{"compound": "Al2O3 (amorphous, 7.2 surface OH per nm²)", "system": "surface Al atom (bonded to 5 O, and to F of the adsorbate; 3.3 Å below the adsorbate-free surface's top heavy atom) beside reacted ClF3 (split into ClFO (with O from the slab, with no bond to the surface) and 2 × F (on Al)), coverage 0.90 × 10¹⁴ cm⁻²", "method": "PBEsol ΔSCF on r²SCAN+rVV10 geometries", "remark": "its lab check passed, but had no case like this; one small patch, and a learned potential made the glass; the surface is metastable, as it has a lower form; its calibration, in a metal, may not carry over; other products may be lower", "Al 2p3/2 binding energy (referenced to the vacuum level of the adsorbate-free surface, calibrated to one measured line) [eV]": 78.89}
{"compound": "AlN(10-10) with one NH2 on each surface Al atom and one H on each surface N atom", "method": "r²SCAN ΔSCF on r²SCAN+rVV10 geometries", "remark": "its lab check passed, but had no case like this; its calibration, in a metal, may not carry over", "Al 2p3/2 core ionization energy at an interior site around 6 Å deep (from the vacuum level, calibrated to one experimental peak) [eV]": 77.44}
{"compound": "bare RuAl(110)", "system": "surface Al atom (bonded to 6 Ru and 3 Al, and to C and Co of the adsorbate; 0.1 Å below the adsorbate-free surface's top heavy atom) beside intact adsorbed dicobalt hexacarbonyl tert-butylacetylene, coverage 1.00 per nm²", "method": "RPBE ΔSCF on r²SCAN+rVV10 geometries", "remark": "its lab check passed, but had no case like this; its calibration, in a metal, may not carry over; at best metastable, as a reacted form is lower", "Al 2p3/2 XPS peak position on a Fermi-referenced binding-energy scale calibrated with one measured line [eV]": 72.09}